Calculated properties

According to HSE06+D3, Si2H2Cl4 (P21/c) has a shortest center-to-vertex distance in the Si coordination polyhedron of 1.474 Å and a longest Si–X distance (X = first-shell neighbor) of 1.474 Å.
At the r²SCAN level, Co2GeLaSb (P4/nmm) shows a volumetric mass density of 8.119 g/cm3, a mean nearest-neighbor separation of 2.620 Å, a unit-cell edge length a of 4.310 Å, a lattice parameter c of 9.936 Å and a mean radius of the first coordination shell around the cobalt site of 2.483 Å.
At the revTPSS level, TiRuFe2 (P4/mmm) (on the lattice of VRuFe2) shows a magnetic moment of 0.74 μ_B/atom.
According to GGA-PBEsol, Al2Ga4N5P (Cm) (at 6 GPa) has an atomic volume of 12.0 Å³ per atom.
According to rev-vdW-DF2, 4Hc-Se2Ta (+1% biaxial strain in the (0001) plane) has a calculated band gap of 0.00 eV. Experiment gives unstrained Se2Ta (phase not stated) a band gap of 0 eV (a metal, no gap).
According to HSE06, Au2In3Zn (Pn-3m) has a softest optical mode frequency at q = 0 (negative if unstable) of 43.34 cm⁻¹.
According to LDA, Co4IrTa (F-43m) (+1.5% biaxial strain in the (001) plane, other dimensions held) has a magnetic moment of 0.68 μ_B/atom.
According to r²SCAN, Cd2MgO5Zn2 (I-4m2) (+0.8% biaxial strain in the (001) plane) has an absorption edge at α = 10 μm⁻¹ of 2.617 eV, a R at 589 nm of 12.95 %, an index of refraction n for 589 nm light of 2.040, a k at 589 nm of 0.363, an index of refraction n for 193 nm light of 1.915 and a k at 193 nm of 0.561.
At the RPA@r2SCAN level, Ag5Si (P-62m) shows a ΔHf of 0.15 eV atom⁻¹.
At the HSE06 level, Sn2GeSi5 (P1) shows a calculated band gap of 0.65 eV.
At the vdW-DF2 level, C6NbSi4W (P3m1) (remark: doubtful: it includes the strain energy of another functional's geometry) shows a ΔHf of 0.05 eV atom⁻¹.
According to r²SCAN, C2Si2TaTi3 (Pmm2) (at 9 GPa) has a longest Si–X distance (X = first-shell neighbor) of 3.040 Å and a ΔV/V of -4.858 %.
According to GGA-PBEsol, Zr2WC2 (P4/mbm) has a calculated band gap of 0.00 eV.
At the GGA-PBEsol level, CoTi (Pm-3m) (-2% biaxial strain in the (110) plane) shows a magnetic moment of 0.32 μ_B/atom.
At the LDA level, Hf3Se7Sn2Te3 (P3m1) (remark: doubtful: it includes the strain energy of another functional's geometry) shows a ΔHf of -0.78 eV atom⁻¹.
At the MACE-MPA-0 (machine-learned potential) level, AlCu5 (P2/m) shows a bulk modulus of 128 GPa.